Calculated properties

Crystal; Space group; Case; Theory; Remark; Result
CdI₂-type ZnCl₂ on PtS₂ in antiparallel AbC BaC stacking; -; sites lettered from the bottom, anions in capitals, strained to a common lattice; rev-vdW-DF2 with spin-orbit coupling; not checked against measurements; theoretical E_gap 1.7 eV
MoP; P-6m2; Au on Mo's site, rich limits set by the pure elements or spontaneous vacancies, ignoring other compounds; optB86b-vdW on r²SCAN geometries; not checked against measurements; "solution energy of Au under Mo-rich conditions, relative to bulk Au 3.51 eV; solution energy of Au under P-rich conditions, relative to bulk Au 2.14 eV"
EtOH adsorbed on hydroxylated monoclinic ZrO2(001), with 7.5 bridging OH per nm²; -; coverage 0.93 per nm², intact; ωB97M-V//r²SCAN+rVV10; not checked against measurements; binding energy to the surface (negative if bound) -1.16 eV
antiferrodistortive strontium titanate; -; Cd replacing Ti (Cd_{Ti}), net spin 1 μB at charge -1 and 0 μB at charge -2; HSE06; "one charge is never the lowest (negative U); depends on the cell's size; may include a distortion of the host itself; from an extrapolated curve; such values missed their lab check"; "Franck–Condon energy EFC in final charge state -1, from the ground-state geometry of initial charge state -2 1.26 eV; dimensionless Huang–Rhys coupling constant S for the defect relaxing in charge state -1 from its charge -2 geometry 52"
SiO₂/Si(111); -; "Si atom (bonded to 3 O at 1.62 to 1.64 Å and 1 Si at 2.45 Å; 1.3 Å from the defect's centre; 6.1 Å into the amorphous SiO2 from the other interface) at an O vacancy (charge 0; 5.6 Å into the amorphous SiO2 from the interface) in a stack"; HSE06 ΔSCF; "atoms' shifts narrowly missed their lab check; one small model of the interface; the frozen core made Si's shifts 12% too large in test molecules"; Si 2p binding energy shift with respect to the same atom without the defect -0.73 eV
gaseous SbMe2(OSiMe3); -; name: dimethyl(trimethylsiloxo)antimony; ωB97M-V//ωB97X-D3(BJ); not checked against measurements; "VIE 8.51 eV; IP_ad 8.00 eV"
Ge(100)-(2×1):I with one I per dimer atom; -; etch step (*Ge)2(*GeI)GeI + HI(g) → (*Ge)2GeI2 + *GeHI (HI breaking the Ge-Ge dimer bond), 1.28 nm² cell; HSE06-D3(BJ)//r²SCAN+rVV10 with a ωB97M-V cluster correction; r2SCAN+rVV10 missed its lab check on barriers; "activation barrier relative to the adsorbed reactants 2.67 eV; energy of the transition state with respect to the infinitely separated reactants 2.42 eV; energy barrier for the reverse reaction 1.55 eV; overall energy barrier (largest rise from any state to a later one) 2.67 eV"
one O₂ molecule on suspended graphene containing a single-ring six-atom hole; -; dissociated and chemisorbed; r²SCAN+rVV10; one such state, which may not be the lowest; "total magnetic moment μ_tot (spin contribution) 0.00 Bohr magnetons; max. antiparallel local moment (PAW sphere, absolute value) 0.56 Bohr magnetons; largest magnitude among the atomic moments, PAW sphere 0.56 Bohr magnetons"